DFT results

Calculations on CuMnSe₂Tl (I4̄m2, No. 119) with optB88-vdW (remark: not the ground state) yield a largest spin moment on one atom of 4.231 μB.
Calculations on a Si-on-Sb substitution (site 3 of 4) in Al₂AsIn₃Sb₄ (C2, No. 5) (on 1 of 12 sublattice sites) with DFT-r2SCAN yield a substitution energy of 1.37 eV.
With PET-MAD-S 1.6 (machine-learned potential), we obtain for IrRhSiZn (F4̄3m, No. 216) (remark: without LO-TO splitting) a top optical phonon of 262 cm⁻¹.
Calculations on an As-on-P substitution in AgCuPS₄ (I4̄, No. 82) (on 1 of 5 sublattice sites) with DFT-r2SCAN yield a lattice constant a of 5.922 Å, a lattice constant c of 8.698 Å, a mean distance from the doped site to its 4 nearest neighbours of 2.187 Å and a change in volume per atom of 0.751 %.